Sb2SeTe2 (#166), 2D sheet, number of layers: 2 | PBE+D4 | electron affinity 5.04 eV
Bi2Sb2Se3Te3, sheet | revTPSS (remark: doubtful) | electron affinity 4.98 eV
TlGaSSe, neutral thallium on the gallium site in a sheet, 36-site supercell | GGA-PBE (remark: doubtful) | electron affinity 4.95 eV
BiNbS2Se2 (#6), 2D sheet, number of layers: 2 | PBE+D3(BJ) (remark: doubtful) | electron affinity 5.32 eV